At the BLYP level, tetragonal Ca3ZnAg2 in P4/mmm shows an E_f of -0.4 eV per atom.

At the MACE-MPA-0 (machine-learned potential) level, trigonal TiNb2Au9 in P-3m1 shows a mean atomic volume of 18 Å^3/atom.

According to DFT (r2SCAN), Mg4IrPtIn2 in P-6m2 has a volumetric mass density of 7.637 g/cm^3, a mean nearest-neighbor separation of 2.707 Å, an a of 4.624 Å, a unit-cell edge length c of 8.386 Å and a mean bond length between the In site and its 3 nearest neighbours of 2.670 Å.

According to DFT (PBEsol), trigonal SrMgNI in P-3m1 has a mean atomic volume of 21 Å^3/atom.